Calculations on Ni5GeSn in P4/mmm with HSE06 hybrid DFT yield a calculated bandgap of 0.00 eV.

With DD-PBE0, we obtain for wurtzite MgTe in P63mc (-1% uniaxial strain along [11-20]) a calculated bandgap of 3.66 eV. As measured, unstrained MgTe (β, wurtzite, P63mc) has a band gap of 3.49 eV (direct).

With GW (G0W0 from r2SCAN), we obtain for AlB2N3 in P3m1 (+2% (11-20) biaxial strain, out-of-plane dimension fixed) a calculated bandgap of 4.66 eV.

Calculations on In2Ga2AlP5 in Imm2 with HISS yield a calculated bandgap of 2.29 eV.